## La2O9Ti3 (P2_1)
r2SCAN meta-GGA results
valence-band hole effective mass at an angle of 3° to c: 4.7 m₀
hole eff. mass (b direction): 10 m₀

## AgBiF2O (Cmcm)
r2SCAN meta-GGA results
hole mass parallel to the c-axis: 1.5 m₀
hole effective mass along the a axis: 1.9 m₀

## Fr2PtH2 (I4/mmm)
r2SCAN+rVV10 results
effective mass of holes in the a–b plane: 1.1 m₀

## C12H16CaN12O16Rb2 (C2/m)
r2SCAN+rVV10 results
m_h* at 7° from [101]: 12 m₀
hole eff. mass (b direction): 36 m₀

## Rb2Sc2NpTe6 (C2/m)
r2SCAN+rVV10 results
hole effective mass along the a axis: 0.59 m₀
hole eff. mass (b direction): 0.82 m₀
effective mass of holes along c*: 46 m₀

## LiO5SbSi (C2/c)
r2SCAN meta-GGA results
effective hole mass along a direction tilted 4° from the normal to the b–c plane: 1.5 m₀
valence-band hole effective mass at an angle of 4° to c: 3.3 m₀
hole eff. mass (b direction): 4.3 m₀

## Ca3La3(BO3)5 (P63mc)
r2SCAN meta-GGA results
effective mass of holes in the a–b plane: 1.6 m₀
hole mass parallel to the c-axis: 2.5 m₀

## Br4Rb2Zn (P2_1/c)
r2SCAN+rVV10 results
hole mass 10° off the a-axis: 0.98 m₀
hole eff. mass (b direction): 10 m₀
effective hole mass along a direction tilted 10° from the normal to the a–b plane: 13 m₀

## CuF5Tl (C2/c)
r2SCAN meta-GGA results
effective mass of holes normal to the (100) plane: 2.5 m₀
hole mass parallel to the c-axis: 6.9 m₀
hole eff. mass (b direction): 24 m₀

## MgP2 (Pna2_1)
r2SCAN meta-GGA results
hole eff. mass (b direction): 0.77 m₀
hole mass parallel to the c-axis: 1.2 m₀
hole effective mass along the a axis: 1.4 m₀

## C28H16N4O2S2 (P-1)
r2SCAN+rVV10 results
effective hole mass along a direction tilted 9° from the normal to the a–b plane: 1.9 m₀
hole mass 9° off the a-axis: 4.0 m₀
hole effective mass m_h* at 2° from the b* axis: 26 m₀

## C8H8EuNO9 (P-1)
r2SCAN+rVV10 results
m_h* at 11° from [1−10]: 14 m₀
effective hole mass along a direction tilted 9° from the normal to the a–b plane: 17 m₀
m_h* at 17° from [110]: 46 m₀

## O12P4Rb2Sr (I-4)
r2SCAN meta-GGA results
effective mass of holes in the a–b plane: 44 m₀
hole mass parallel to the c-axis: 14 m₀

## I2O4Pb3Te (Amm2)
r2SCAN meta-GGA results
hole eff. mass (b direction): 0.86 m₀
hole effective mass along the a axis: 1.0 m₀
hole mass parallel to the c-axis: 2.7 m₀

## CsLuMo2O8 (P-3m1)
r2SCAN meta-GGA results
effective mass of holes in the a–b plane: 18 m₀
hole mass parallel to the c-axis: 5.2 m₀

## TlPbRhF6 (P-31c)
r2SCAN meta-GGA results
effective mass of holes in the a–b plane: 14 m₀
hole mass parallel to the c-axis: 8.4 m₀

## PtAu(SO4)2 (C2/m)
r2SCAN meta-GGA results
effective hole mass along a direction tilted 17° from the normal to the a–b plane: 2.0 m₀
hole eff. mass (b direction): 2.4 m₀
hole mass 17° off the a-axis: 6.4 m₀

## FeO9Sr3Ta2 (C2/m)
r2SCAN+U results
hole mass 5° off the a-axis: 3.3 m₀
hole eff. mass (b direction): 10 m₀
effective hole mass along a direction tilted 5° from the normal to the a–b plane: 49 m₀

## BaBiLaO6Sr (P222)
r2SCAN meta-GGA results
hole effective mass along the a axis: 4.2 m₀
hole eff. mass (b direction): 4.7 m₀
hole mass parallel to the c-axis: 6.9 m₀

## C10H13NO5 (P-1)
r2SCAN+rVV10 results
m_h* at 6° from [1−10]: 2.8 m₀
m_h* at 6° from [110]: 9.8 m₀

## BiFO4S (C2/m)
r2SCAN meta-GGA results
m_h* at 10° from [101]: 1.2 m₀
hole eff. mass (b direction): 1.5 m₀
m_h* at 9° from [10−1]: 11 m₀

## Rb2WI2Cl4 (I4/mmm)
r2SCAN+U+rVV10 results
effective mass of holes in the a–b plane: 2.3 m₀
hole mass parallel to the c-axis: 1.9 m₀

## Br2CeS2Tl2 (I4/mmm)
r2SCAN+rVV10 results
effective mass of holes in the a–b plane: 0.42 m₀

## F8Na3Re (I4/mmm)
r2SCAN meta-GGA results
hole mass parallel to the c-axis: 47 m₀